DFT results

initially bare Si(100), with buckled dimers (p(2×2)), then modified (added F: 13.5 per nm²), recoil ejection of F from the surface, kick along the outward normal to the F atom, which has 1 F-Si bond to the surface and is outermost, 1.18 nm² cell at 0 K by PBEsol on r2SCAN geometries (remark: the same calculation in r2SCAN missed its lab check on differences between elements' cohesive energies) => frozen-atom removal energy (to take neutral F far away with every atom frozen) 6.10 eV